r²SCAN+rVV10 predicts that orthorhombic SrPtBi [Pnma] has an E$_{form}$ of -0.87 eV/atom.
G0W0 with the Bethe-Salpeter equation (from r²SCAN) predicts that CsKO [P4/nmm] has a calculated optical gap E$_{opt}$ from G_0W_0 plus the Bethe-Salpeter equation of 2.86 eV, a G0W0-BSE energy of the first direct exciton of 2.86 eV and a calculated exciton binding energy E$_b$ accounted for in the optical band gap of 0.55 eV.
r²SCAN+rVV10 predicts that cubic ordered Ge$_{0.875}$Si$_{0.125}$ [P$\bar{4}$3m] has a wavenumber of the lowest optical phonon at the Γ point of 81 cm^-1 and a highest Γ-point phonon frequency including LO–TO splitting of 390 cm^-1.
r2SCAN gives hexagonal NaPbAs [P6$_3$mc] a volume per atom of 30.4 Å3/atom.
r²SCAN+rVV10 predicts that cubic ordered LiHg$_{0.5}$Zn$_{0.5}$ [Fm$\bar{3}$m] has a spectral bandwidth of optical hyperbolicity of 0.00 eV, a metric chroma (C*) of 3, a lightness L* of 92, an a* (+ red, − green) of -2, a b* component in CIE L*a*b* color space of -3 and a minimum principal-axis plasma energy ħω_p,min of 8.54 eV.
r²SCAN+rVV10 predicts that monoclinic Rb$_2$ZrS$_2$F$_2$ [C2/m] has a magnetic moment per atom of 0.00 Bohr magnetons per atom.
r²SCAN+rVV10 gives trigonal Nb$_3$SBr$_7$ [P3m1] a volume per atom of 25.2 Å3/atom.
r2SCAN gives tetragonal W$_2$Re$_5$SiB$_2$ [P4/mbm] an E$_{form}$ of -0.20 eV/atom.
r2SCAN gives rhombohedral Lu$_3$AlO$_6$ [R$\bar{3}$] a proportion of κ$_L$ due to wave-like phonon tunnelling at room temperature (Boltzmann equation, r2SCAN) of 4 %, a ratio of κ$_L$ in the most conductive direction to that in the least conductive at room temperature (Boltzmann transport, r²SCAN) of 1.13, a smallest principal value of the lattice thermal conductivity tensor at room temperature from the Boltzmann transport equation with r²SCAN of 10.60 W/(m K), a mean fractional phonon linewidth at room temperature from r²SCAN Boltzmann transport calculations of 1.5 %, a κ$_L$ along the highest-κ direction at room temperature (r2SCAN, BTE) of 11.94 W/(m K) and a Λ$_{50}$ at room temperature (phonon BTE, r2SCAN) of 127.4 nm.
phonons alone in r²SCAN, at 300 K gives fluorite-type cobalt disilicide [Fm$\bar{3}$m] an electron λ$_{mfp}$ (300 K, r2SCAN) of 11.0 nm.
r2SCAN predicts that cubic MgNiH$_3$ [Pm$\bar{3}$m] has a volume per atom of 7.3 Å3/atom.
r²SCAN, from the optical spectrum gives orthorhombic CaAu$_2$ [Imma] an intraband plasma energy ħω_p of 5.34 eV.
an optimally tuned hybrid (PBE-based) predicts that wurtzite beryllium sulfide has a calculated difference between the minimum direct gap and the fundamental gap with the optimally tuned hybrid functional of 1.67 eV, a tuned percentage of short-range HF exchange of 35.1 % and a WF spread Ω for the orbital used to tune the hybrid of 1.89 Å².
r²SCAN+rVV10 predicts that hexagonal ScVN$_2$ [P6$_3$/mmc] has a volume per atom of 9.6 Å3/atom.
HSE06+D3 gives rhombohedral Ge$_2$H [R$\bar{3}$m] a calculated E$_g$ of 1.34 eV.
harmonic phonons (r²SCAN+U, with PBEsol+U's Born charges) predicts that orthorhombic NiCoF$_4$ [Cmmm] has a lowest optical phonon frequency at Γ from r2SCAN+U (negative if imaginary) of 58 cm^-1, an ω$_{max}$(Γ) (r2SCAN+U, no LO-TO splitting) of 525 cm^-1, a wavenumber of the softest cell-doubling mode from r²SCAN+U (negative when imaginary) of 70 cm^-1, a frequency of the most unstable phonon mode from r²SCAN+U (negative, or 0 if all modes are stable) of 0 cm^-1, an upper limit of the r²SCAN+U phonon spectrum of 539 cm^-1 and a centroid of the r2SCAN+U phonon DOS of 280 cm^-1.
HSE06 predicts that cubic lithium borohydride [F$\bar{4}$3m] has a calculated E$_g$ (direct) of 7.95 eV.
r2SCAN gives orthorhombic Th$_3$Ru [Cmcm] a volume per atom of 27.8 Å3/atom.
HSE06 predicts that rhombohedral AuAlS$_2$ [R$\bar{3}$m] has a calculated E$_g$ (direct) of 3.01 eV.
r²SCAN+rVV10 gives rhombohedral rubidium tin bromide [R3c] an E$_{form}$ of -1.30 eV/atom.
PBEsol, harmonic predicts that tetragonal KNa$_2$AgBr$_4$ [I$\bar{4}$m2] (element: Ag) has a PBEsol frequency of the lowest zone-center optical mode (imaginary given as negative) of -19 cm^-1, a highest Γ-point phonon frequency without LO-TO splitting (PBEsol) of 194 cm^-1, a lowest phonon frequency at cell-doubling q-points (PBEsol, negative if imaginary) of -23 cm^-1, a GGA-PBEsol frequency of the leading phonon instability (negative, 0 if absent) of -23 cm^-1 and a maximum phonon frequency (PBEsol) of 213 cm^-1.
r²SCAN+rVV10 gives orthorhombic Tl$_2$PdBr$_3$F [Amm2] an interchain E$_b$ of 473 meV/Å.
r²SCAN+rVV10 predicts that trigonal MgInN [P$\bar{3}$m1] has a crystal density of 5.10 g/cm^3, a formation energy with respect to competing phases of 143 meV per atom, a cohesive energy (E$_{coh}$) of 3.51 eV/atom and a DOS at the Fermi level of 0.16 per eV per atom.
HSE06 predicts that tetragonal LiCdPS$_4$ [I$\bar{4}$] has a calculated E$_g$ (direct) of 4.29 eV.
r²SCAN+rVV10 predicts that cubic Cs$_2$RhTlH$_6$ [Fm$\bar{3}$m] has an E$_{form}$ of -0.27 eV/atom.
r2SCAN predicts that ZnAl2S4 [Fd-3m] has an electron effective mass of 0.45 m_e.
r2SCAN predicts that hexagonal HoGaO$_3$ [P6$_3$cm] has a crystal density of 7.75 g/cm^3 and a formation energy with respect to competing phases of 29 meV per atom.
HSE06 gives rhombohedral Zn$_2$In(BO$_3$)Br$_2$ [R3] a calculated E$_g$ (direct) of 4.37 eV.
r²SCAN+D4 predicts that rhombohedral Ho$_5$O$_7$Cl [R$\bar{3}$m] has an E$_{form}$ of -3.85 eV/atom.
r2SCAN predicts that rhombohedral ZrNb$_7$ [R$\bar{3}$m] has a volume per atom of 18.6 Å3/atom.
r²SCAN with independent particles and G0W0's gap gives AlTiO3I [R-3] an IPA optical dielectric constant of 3.26.
r²SCAN+rVV10, from the optical spectrum predicts that tetragonal KPdH$_4$ [P4/mmm] (wavelength: 633, thickness: 10) has an intraband plasma energy ħω_p of 4.96 eV.